DFT results

α-quartz SiO2 (P3221), (0001) surface, 9.1 Å film | PBEsol | E_vac − E_CBM 4.69 eV [experiment: SiO2 (amorphous): electron affinity = 0.9 eV (300 K, approximate)]
cubic ZrN, carbon on the nitrogen site, 12.5% C doping | LDA | DOS near E_F (about ±0.4 eV) 0.313 states/eV per atom
BN, Zn substituting for B in a sheet, under +1.6% of biaxial strain in its plane, 1 in 16 | LDA (remark: doubtful: it includes the strain energy of another functional's geometry) | substitution energy E_sub 6.40 eV
HfSnSSe3 (P3m1, trigonal), bromine on the selenium site (site 2 of 3), 8.33% Br doping | PBE+D3(BJ) (remark: doubtful) | net spin magnetisation per cell 0.332 μ_B | maximum atom-resolved spin moment 0.054 μ_B
WMoSe3Te (Pmn21) | PET-OMAD-S+D3(BJ) (machine-learned potential) | ΔH_f -0.51 eV per atom
InAl3PAs3 (Cm, monoclinic), cadmium on the indium site, 1 of 4 replaced | PBEsol | computed largest energy gap near the Fermi level 1.242 eV | computed energy gap between occupied and unoccupied states 0.000 eV
ZrTi2SnS8 (P2, monoclinic) | rev-vdW-DF2 | cell volume per atom 20.9 Å3/atom
Nb (I4/mmm, tetragonal), substitutional tungsten, +1.5% biaxial strain in the (001) plane, 1/32 doping | PBEsol | length of lattice vector a 3.319 Å | c-axis lattice parameter 3.211 Å | avg. dopant–NN distance (14 neighbors) 3.012 Å | change in average atomic volume -0.265 %